{"formula": "Ge4HfSnO8", "sg": "P2/m", "xc": "MACE-MPA-0 (machine-learned potential)", "remark": "doubtful: it relaxed to a cell whose proportions differ from the given one's by over 8%", "lowest zone-center optical phonon frequency (negative if imaginary) [1/cm]": 60.96}
{"formula": "LiGaS2", "sg": "P3m1", "xc": "DFT-LDA", "lowest zone-center optical phonon frequency (negative if imaginary) [1/cm]": 75.70}
{"formula": "willemite-II N₄Si₃", "sg": "I4̄3d, #220", "case": "under 16 GPa pressure", "xc": "WC", "lowest zone-center optical phonon frequency (negative if imaginary) [1/cm]": 265.0}
{"formula": "ZrWGe2", "sg": "P-6m2", "xc": "DFT (PBE)", "lowest zone-center optical phonon frequency (negative if imaginary) [1/cm]": 123.5}